{"compound": "amorphous In-Zn mixed oxide with a molar In-to-Zn ratio of 5:1", "system": "O atom (neighbours Zn at 2.05 Å (which has 5 O), In at 2.12 Å (6 O), In at 2.20 Å (6 O), In at 2.28 Å (6 O)), defect-free, quenched sample 1, 1 eV broadening, energy scale calibrated to ZnO's measured peak", "method": "LAK with a full core hole on r²SCAN geometries", "remark": "such values missed their lab check; a learned potential made the glass", "leading-edge position of the O K-edge XAS at σ_abs = 0.25 Mb [eV]": 531.50, "O K-edge absorption centroid position in the 528–548 eV window [eV]": 538.08, "energy of the 1st of 3 peaks in the oxygen K-edge X-ray absorption spectrum [eV]": 533.0, "position of the 2nd of 3 oxygen K-edge absorption peaks [eV]": 534.4, "O K-edge absorption peak energy (3rd of 3 peaks) [eV]": 537.5}
{"compound": "amorphous In-Ga-Zn oxide (In:Ga:Zn = 1:3:6)", "system": "O atom (neighbours Zn at 1.90 Å (which has 4 O), Zn at 1.92 Å (4 O), Zn at 1.96 Å (4 O), Zn at 2.34 Å (4 O); 2.35 Å from the defect) at an O vacancy (charge 0; the missing O was bonded to 1 Ga and 3 Zn; nearest metals Zn at 1.5 Å, Ga at 1.6 Å, Zn at 2.0 Å, Zn at 2.7 Å and Zn at 3.5 Å), 1 eV broadening, energy scale calibrated to ZnO's measured peak", "method": "r²SCAN with half a core hole", "remark": "such values missed their lab check; a learned potential made the glass", "leading-edge position of the O K-edge XAS at σ_abs = 0.25 Mb [eV]": 531.35, "O K-edge absorption centroid position in the 528–548 eV window [eV]": 538.71, "energy of the 1st of 3 peaks in the oxygen K-edge X-ray absorption spectrum [eV]": 533.6, "position of the 2nd of 3 oxygen K-edge absorption peaks [eV]": 536.7, "O K-edge absorption peak energy (3rd of 3 peaks) [eV]": 544.9}
{"compound": "low-density a-InGaZnO4 (ρ = 5.24 g/cm³)", "system": "O atom (neighbours Ga at 1.81 Å (which has 4 O), Ga at 1.86 Å (4 O), Zn at 2.00 Å (4 O)), defect-free, quenched sample 8, 1 eV broadening, energy scale calibrated to ZnO's measured peak", "method": "r²SCAN with a full core hole", "remark": "such values missed their lab check; a learned potential made the glass", "leading-edge position of the O K-edge XAS at σ_abs = 0.25 Mb [eV]": 532.72, "O K-edge absorption centroid position in the 528–548 eV window [eV]": 538.67, "energy of the 1st of 2 peaks in the oxygen K-edge X-ray absorption spectrum [eV]": 535.1, "position of the 2nd of 2 oxygen K-edge absorption peaks [eV]": 539.0}
{"compound": "amorphous In-Ga mixed oxide with a molar In-to-Ga ratio of 1:5", "system": "O atom (neighbours Ga at 1.85 Å (which has 4 O), Ga at 1.97 Å (5 O), In at 2.07 Å (4 O)), defect-free, quenched sample 7, 1 eV broadening, energy scale calibrated to ZnO's measured peak", "method": "r²SCAN with a full core hole", "remark": "such values missed their lab check; a learned potential made the glass", "leading-edge position of the O K-edge XAS at σ_abs = 0.25 Mb [eV]": 531.73, "O K-edge absorption centroid position in the 528–548 eV window [eV]": 538.58, "energy of the 1st of 2 peaks in the oxygen K-edge X-ray absorption spectrum [eV]": 534.7, "position of the 2nd of 2 oxygen K-edge absorption peaks [eV]": 539.0}